Computed values

bare Ta(110), surface Ta atom (bonded to 10 Ta, and to 2 O of the adsorbate; level with the adsorbate-free surface's top heavy atom) beside intact adsorbed hexafluoroacetylacetone (enol), coverage 0.81 per nm² / r²SCAN ΔSCF on r²SCAN+rVV10 geometries (remark: its lab check passed, but had no case like this) / Ta 4f7/2 core-level binding energy relative to EF (calibrated against one experimental peak) 22.34 eV / Ta 4f7/2 BE shift from the substrate signal 0.78 eV / Ta 4f7/2 initial-state shift vs. the substrate line 0.88 eV / final-state (screening) contribution to the Ta 4f7/2 binding energy shift from the substrate line -0.10 eV
bare cubic TaN(100), distorted, surface Ta atom (bonded to 5 N, and to N of the adsorbate; 0.3 Å below the adsorbate-free surface's top heavy atom; Ta-N 2.08 to 2.45 Å, Ta-adsorbate N 1.93 Å) beside reacted W(NtBu)2(NMe2)2 (split into C10H24N3W (on N and Ta) and C2H6N (on Ta)), coverage 0.65 per nm² / PBEsol ΔSCF on r²SCAN+rVV10 geometries (remark: its lab check passed, but had no case like this; the thin slab distorts; the surface is metastable, as it has a lower form; the slab is probably too thin, so it may be 0.4 eV off; its calibration, in a metal, may not carry over; other products may be lower) / Ta 4f7/2 core-level binding energy relative to EF (calibrated against one experimental peak) 24.32 eV